First-principles data

With HISS, we obtain for a (100)-cut slab of BaGa₃Al (about 11 Å thick, with indium in place of the outermost aluminum) a theoretical band gap of 0.00 eV. Calculations on Au₂Cu₃AgIn₈ [P1] with r²SCAN yield an energy of formation of -0.11 eV per atom.